DFT results

Ta2NbWRu2 (space group Cmmm); GGA-PBEsol; E_form -0.26 eV per atom
LaNi₄Zn₂ (space group I4/mmm, #139), (100) facet, 9.3-Å-thick slab; r²SCAN; near-Fermi-level density of states (DOS, window half-width ≈ 0.2 eV) 0.678 states/eV per atom